Compound, Symmetry, System, Functional, Remark, WF [eV]
ScPt2Si(110) slab, Cmcm, 10.3 Å film, r²SCAN, -, 5.0
Y5Ir4In(110) slab, P4/mmm, 7.1 Å film, r²SCAN, -, 3.6
Sr2CaMg3(110) slab, P4/mmm, 5.7 Å film, r²SCAN+rVV10, -, 2.8
Ir3Ni, I4/mmm, "(100) surface, 9.4 Å film", HSE, -, 5.5
Ni4AgAl5(110) slab, P4/mmm, 8.1 Å film, r²SCAN+rVV10, -, 4.8
In3Te, R-3m, "(11-20) surface, 6.2 Å film", TM, -, 3.9
IrPTe(100) slab, Pmn2_1, 9.6 Å film, TM, -, 4.8
Ir2Pt(010) slab, Cmcm, 11.6 Å film, r²SCAN+rVV10, -, 5.8
BaCu2Si(100) slab, Pmmn, 12.5 Å film, GGA-PBEsol, -, 3.1
CrRh2(110) slab, I4/mmm, 9.4 Å film, vdW-DF-C09, -, 4.7
AuAg4(10-11) slab, R-3m, 7.4 Å film, GGA-PBEsol, -, 4.5
AgAl3(110) slab, P4/nmm, 4.1 Å film, r²SCAN+SOC, -, 4.5
Hf3Zr2CN4(110) slab, I4/mmm, 4.5 Å film, HSE, -, 2.7
Ti5Mo3(110) slab, P4/mmm, 6.7 Å film, r²SCAN, -, 4.7
Ca2Pd2Bi, P4/mbm, "(100) surface, 11.6 Å film", GGA-PBEsol, -, 2.9
Pd4Au5, Immm, "(001) surface, 11.9 Å film", HSE, -, 5.1
CaPdGa2Ge(100) slab, I4mm, 6.2 Å film, HSE, -, 4.0
TiVSn2S8, P2/m, "two-dimensional crystal, 1 layer", r²SCAN, "doubtful: the cells may differ in a second way, such as a distortion that only some of them made, so their differences needn't come from the stated change", 6.4
LaYGeSe(11-20) slab, R3m, 6.3 Å film, r²SCAN, -, 3.3
Mg2Au3Ag3(010) slab, Immm, 9.6 Å film, mBEEF, -, 4.4
BaAg2BSe4(100) slab, I-42m, 10.2 Å film, HISS, -, 5.7
HfTaNb2S8, -, sheet, HSE, -, 5.7
TiMnIrSn(110) slab, F-43m, 4.4 Å film, DFT-LDA, doubtful, 4.3
LaIrSbO, P4/nmm, "(101) surface, 7.6 Å film", r²SCAN+D3(BJ)-ATM, -, 3.7
BaPdZnAl(11-20) slab, R3m, 10.9 Å film, WC, -, 2.8
SiP, -, "neutral phosphorus-on-silicon antisite defect (P_Si) in a sheet, 64-atom cell", r²SCAN, -, 4.3
SrCa3Rh(001) slab, P-1, 21.1 Å film, SCAN+rVV10, -, 2.7
Fe2Ir3Zn, P4/mmm, "(110) surface, 7.6 Å film", HSE, doubtful, 4.8
Zr4NiGe, I422, "(100) surface, 9.7 Å film", HSEsol, -, 3.0
HfCu2Al(10-10) slab, P6_3/mmc, 10.8 Å film, HSE03, -, 3.8
TaO(110) slab, Pm-3m, 6.9 Å film, HSE, -, 3.3
Y3Sc2(001) slab, C2/c, 8.3 Å film, r²SCAN, -, 3.2